{"compound": "Sr3SSe2", "space_group": "P-3m1, #164", "system": "uniaxial strain ∥ [1-100]: +0.5%", "method": "HISS", "cell volume per atom [A^3/atom]": 29.6}
{"compound": "Ag6TeO6", "space_group": "R-3, #148", "method": "PBEsol", "lowest optical-branch frequency at the BZ center (negative for an imaginary mode) [cm⁻¹]": 50.98}
{"compound": "CoRbF6", "space_group": "R-3m, #166", "method": "r2SCAN", "cell volume per atom [A^3/atom]": 15.1}
{"compound": "PbGa2MgN4", "space_group": "I-42m, #121", "method": "r²SCANh", "computed E_g^dir [eV]": 1.488}
{"compound": "K3LuNb2O8", "space_group": "P-3m1", "method": "HSE06", "computed energy gap [eV]": 6.02}
{"compound": "HgMnS2", "space_group": "Pmc2_1, #26", "method": "HSE03", "remark": "not the ground state", "maximum local spin moment [Bohr magnetons]": 4.502}
{"compound": "Sn2ZrSc3", "space_group": "P-4m2, #115", "method": "PBEsol", "cell volume per atom [A^3/atom]": 22.9}
{"compound": "Fe6Co2NiSi3", "space_group": "Imm2", "method": "HSE12", "density of states within about 0.4 eV of the Fermi energy [states/eV per atom]": 0.144, "near-E_F spin polarization [%]": 49.84, "maximum local spin moment [Bohr magnetons]": 3.275}
{"compound": "Pd3Co", "space_group": "P4/mmm, #123", "system": "+1% (001) biaxial strain", "method": "HSE06", "remark": "without LO-TO splitting", "top zone-centre optical mode [cm⁻¹]": 238}
{"compound": "NiAsTe", "space_group": "Pmn2_1, #31", "method": "LDA", "lowest optical-branch frequency at the BZ center (negative for an imaginary mode) [cm⁻¹]": 91.32}
{"compound": "KLaTi2O6", "space_group": "Imm2", "method": "r²SCAN+D3(BJ)", "remark": "without LO-TO splitting", "top zone-centre optical mode [cm⁻¹]": 829}
{"compound": "AcK2SbS4", "space_group": "P2/m, #10", "method": "mBEEF", "remark": "doubtful", "CBM effective mass [mₑ]": 0.42}
{"compound": "Ir2Pt", "space_group": "P-3m1, #164", "method": "PBEsol", "remark": "doubtful", "basal-plane resistivity due to electron-phonon scattering at room temperature [μΩ·cm]": 6.836}
{"compound": "Sb2SSe2", "space_group": "C2/m, #12", "method": "rVV10", "cell volume per atom [A^3/atom]": 27.1}
{"compound": "Al4TiAg3", "space_group": "P4/mmm, #123", "method": "r2SCAN", "lowest optical-branch frequency at the BZ center (negative for an imaginary mode) [cm⁻¹]": 44.22}
{"compound": "Hf4AsGeN2", "space_group": "P-6m2", "method": "MACE-MPA-0 (machine-learned potential)", "formation energy per atom [eV/atom]": -1.19}
{"compound": "ordered Ga0.2Al0.8N", "space_group": "I4/m, #87", "system": "uniaxial strain ∥ [001]: +1%", "method": "HSE06", "computed E_g^dir [eV]": 5.181}
{"compound": "CdAg2O4", "space_group": "I4_1/a, #88", "method": "PBEsol", "remark": "doubtful", "average ε_∞": 9.803, "average κ_L at room temperature [W/mK]": 5.944, "lattice thermal conductivity perpendicular to the c axis at room temperature [W/mK]": 6.055, "c-axis component of the lattice thermal conductivity tensor at room temperature [W/mK]": 5.723, "Tr(κ_L)/3 at room temperature with zero isotopic mass variance [W/mK]": 5.992, "long-wavelength index of refraction (isotropic average)": 3.131}
{"compound": "Li2MgSiSSe3", "space_group": "Cm, #8", "method": "r2SCAN", "mass per unit volume [g/cc]": 3.093, "⟨d_NN⟩ [Å]": 2.308, "cell parameter a [Å]": 7.892, "unit-cell parameter b [Å]": 7.979, "c-axis length [Å]": 6.908, "β (conventional cell) [degrees]": 124.2}
{"compound": "ordered Hf0.25Zr0.75N", "space_group": "Pmmm, #47", "method": "PET-MAD-S 1.6 (machine-learned potential)", "formation energy per atom [eV/atom]": -1.97}
{"compound": "ordered NbAs0.125P0.875", "space_group": "Cmm2, #35", "method": "PBEsol", "density of states within about 0.4 eV of the Fermi energy [states/eV per atom]": 0.256}
{"compound": "Y4AsBiSb2", "space_group": "Cmmm, #65", "system": "-1.2% (001) biaxial strain", "method": "MACE-MPA-0 (machine-learned potential)", "remark": "without LO-TO splitting", "top zone-centre optical mode [cm⁻¹]": 187}
{"compound": "ordered ScTlS0.5Se1.5", "space_group": "P3m1, #156", "method": "ωB97X", "computed energy gap [eV]": 4.91}
{"compound": "Pb3PtS7Te", "space_group": "R3m", "method": "MS-PBEl", "CBM effective mass [mₑ]": 0.82}